the gas-phase protolysis RuCp2 + HBr → RuCpBr + CpH was studied in ωB97X-D3(BJ), where its Ru-C distance (reacting bond in the first reactant) equals 2.17 Å, its Ru-C Mayer bond order (reacting bond in the first reactant) equals 2.44, its Hirshfeld charge on the Ru in the first reactant equals 0.30 e, its H-Br distance (reacting bond in the second reactant) equals 1.42 Å and its H-Br Mayer bond order (reacting bond in the second reactant) equals 0.99. Within ωB97X-D3(BJ), gaseous Ru(CO)(tBu-dad) (name: carbonyl(1,4-di-tert-butyl-1,4-diazabutadiene)ruthenium) (remark: a ground state's spin is unsure) is found to have a Ru-C distance (center to ligand) of 1.828 Å, a Ru-N distance (center to ligand) of 1.913 Å, a C-Ru-N angle of 105 degrees and a N-Ru-N angle of 81 degrees.